## H-terminated Ge(001)-(2×1) except at the reaction site, reaction Si2H6(g) → Si2H5* + H* (dissociative adsorption) at the two atoms of one dimer (bare Ge and bare Ge), slab model with a 2.56 nm² lateral cell
HSE06-D3(BJ)//r2SCAN+rVV10 results
remark: not checked against measurements
adsorption energy before reaction (negative if bound): -0.67 eV
reaction energy (from the separated reactants to the product): -1.95 eV

## β-Si3N4(0001) surface with 6.0 NH2/nm² and 6.0 NH/nm², reaction N-MoCl4* + N2H4 → N-MoCl3(NHNH2)* + HCl (co-reactant's ligand exchange; following N-H* + MoCl5 → N-MoCl4* + HCl; the grafted Mo is bonded to one N of the surface; one surface proton has also moved), slab model with a 1.50 nm² lateral cell
HSE06-D3(BJ)//r2SCAN+rVV10 results
remark: not checked against measurements
adsorption energy before reaction (negative if bound): -0.93 eV
reaction energy (from the separated reactants to the separated products): 0.65 eV
reaction energy (from the separated reactants to the separated products, at the best site found): 0.49 eV
reaction energy (from the separated reactants to the adsorbed products, before desorption): 0.27 eV
desorption energy of the gaseous product: 0.39 eV

## zinc-blende ZnS(110), with one H2S for each top Zn, a third of them split into SH and H, reaction S-H* + MoO2Cl2 → S-MoO2Cl* + HCl (first ligand exchange), slab model with a 1.22 nm² lateral cell
r2SCAN+rVV10 results
remark: not checked against measurements; the reference surface relaxed to a lower form
adsorption energy before reaction (negative if bound): -0.83 eV
reaction energy (from the separated reactants to the separated products): -0.26 eV
reaction energy (from the separated reactants to the separated products, at the best site found): -0.34 eV
reaction energy (from the separated reactants to the adsorbed products, before desorption): -0.60 eV
desorption energy of the gaseous product: 0.34 eV

## Si(111), with one H on each top Si atom, etch step (*Si)Ge(OH)3 + HF(g) → *SiH + GeF(OH)3(g) (HF breaking the last Ge-Si back bond), 1.15 nm² cell
r2SCAN+rVV10 results
remark: not checked against measurements
adsorption energy before reaction (negative if bound): -0.62 eV
reaction energy (from the separated reactants to the separated products): -0.03 eV
reaction energy (from the separated reactants to the adsorbed products, before desorption): -0.30 eV
desorption energy of the gaseous product: 0.27 eV

## H-terminated Si(001)-(2×1) except at the reaction site, reaction GeCl4(g) → GeCl3* + Cl* (dissociative adsorption) at the two atoms of one dimer (bare Ge and bare Ge), slab model with a 2.36 nm² lateral cell
HSE06-D3(BJ)//r2SCAN+rVV10 with a ωB97M-V cluster correction results
remark: not checked against measurements
adsorption energy before reaction (negative if bound): -0.57 eV
reaction energy (from the separated reactants to the product): -2.74 eV

## H-covered AlN(0001), reaction GaH(g) + H* → GaH2* (insertion in a surface bond) at a surface Al atom, H on three top atoms in four, 1.00 nm² cell
RPBE//r2SCAN+rVV10 results
remark: not checked against measurements
adsorption energy before reaction (negative if bound): -2.11 eV
reaction energy (from the separated reactants to the product): -2.10 eV

## fluorinated bixbyite In2O3(111) with 3.4 F/nm², ligand transfer F* + HI → I* + HF, which hands I to a top In atom (originally bonded to 3 O and 3 F), periodic surface cell, 1.78 nm² in area
RPBE//r2SCAN+rVV10 results
remark: not checked against measurements
adsorption energy before reaction (negative if bound): 0.15 eV
reaction energy (from the separated reactants to the separated products): -0.32 eV
reaction energy (from the separated reactants to the adsorbed products, before desorption): -0.85 eV
desorption energy of the gaseous product: 0.52 eV

## otherwise H-covered 4H-SiC(11-20), reaction SiCl4(g) → SiCl3* + Cl* (dissociative adsorption; SiCl3 goes to the C atom and Cl to the Si atom) at two bonded surface atoms (bare Si and bare C), 1.07 nm² cell
RPBE//r2SCAN+rVV10 results
remark: not checked against measurements
adsorption energy before reaction (negative if bound): 0.28 eV
reaction energy (from the separated reactants to the product): -0.04 eV

## amorphous SiO2 with 4.1 × 10¹⁴ F atoms/cm², etch step (*O)2SiF2 + COF2(g) → (*O)SiF3 + *OCOF (COF2 breaking the Si-O back bond), attack on the 1.61 Å bond of the Si with pre-reaction bonds to F (1.56, 1.58 Å) and O (1.60, 1.61 Å), in a cell of 1.45 nm²
HSE06-D3(BJ)//r2SCAN+rVV10 results
remark: not checked against measurements; one patch of a glass that a learned potential made; one site of one small amorphous model; the surface is metastable, as it has a lower form
adsorption energy before reaction (negative if bound): -0.31 eV
reaction energy (from the separated reactants to the product): -0.08 eV
reaction energy (from the separated reactants to the product, at the best site found): -0.37 eV

## MgF2 (110), ligand transfer F* + HCl → Cl* + HF, which hands Cl to a top Mg atom (originally bonded to 5 F), periodic surface cell, 1.58 nm² in area
rev-vdW-DF2//r2SCAN+rVV10 results
remark: not checked against measurements
adsorption energy before reaction (negative if bound): -0.77 eV

## diamond(111), with one H on each top C atom, reaction C-H* + MoO2Cl2 → C-MoO2Cl* + HCl (ligand exchange on a hydrogen-ended surface), slab model with a 0.88 nm² lateral cell
r2SCAN+rVV10 results
remark: not checked against measurements
adsorption energy before reaction (negative if bound): -0.40 eV
reaction energy (from the separated reactants to the separated products): 1.65 eV
reaction energy (from the separated reactants to the adsorbed products, before desorption): 1.33 eV
desorption energy of the gaseous product: 0.32 eV

## hydroxylated (010) surface of β-Ga2O3 with terminal and bridging OH densities of 5.8 and 5.8 nm⁻², respectively, reaction O-H* + InCp → O-In* + CpH (first ligand exchange), slab model with a 1.37 nm² lateral cell
rev-vdW-DF2//r2SCAN+rVV10 results
remark: not checked against measurements
adsorption energy before reaction (negative if bound): -0.61 eV
reaction energy (from the separated reactants to the separated products): -0.48 eV
reaction energy (from the separated reactants to the separated products, at the best site found): -0.52 eV
reaction energy (from the separated reactants to the adsorbed products, before desorption): -0.84 eV
desorption energy of the gaseous product: 0.37 eV